DFT results

At the rev-vdW-DF2 level, AcLa<sub>2</sub>Na<sub>3</sub>Te<sub>6</sub> in C2/m, No. 12 (remark: doubtful: it includes the strain energy of another functional's geometry) shows an energy of mixing from NaAcTe2 and NaLaTe2 in the R-3m structure of 1.726 meV/atom.